crystal, space group, case, method, result
orthorhombic SrCuS2(001) surface, "Cmcm, no. 63", film thickness 4.5 Å, PET-OMAD-S (machine-learned potential), surface energy γ 0.64 J/m^2
trigonal Pd2In3, "P-3m1, no. 164", "substitutional Ca impurity at the In site (Ca_In) (11-fold site), 1-in-18 replacement", PBEsol, substitution energy E_sub -0.30 eV
tetragonal Ti5Ru4Rh, "P4/mmm, no. 123", -, HSE12, calculated band gap 0.00 eV
YTe2, -, "film, in (100) orientation,, slab thickness of about 11 Å", HSE06, work function Φ 5.41 eV